First-principles data

| Crystal | System | Functional | Remark | In 1s binding energy shift without final-state effects, relative to the In average in the defect-free film [eV] | In 1s binding energy shift in the initial-state approximation, relative to the same atom without the defect [eV] |
|---|---|---|---|---|---|
| amorphous In-Ga-O with In:Ga = 1:2 | In atom (bonded to 6 O; 3.70 Å from the defect) at interstitial H (charge -1; as a hydroxyl; nearest metals Ga at 2.5 Å, Ga at 2.6 Å, In at 2.7 Å, In at 3.2 Å and Ga at 3.2 Å) | DFT (r2SCAN) | not checked against measurements; a learned potential made the glass; metals trap two of the electrons, and in HSE06 such forms are almost never as stable as charge +1; without the cell's charged background, about 0.2 eV higher per unit of positive charge; with the core hole its sign may differ | -0.33 | -0.06 |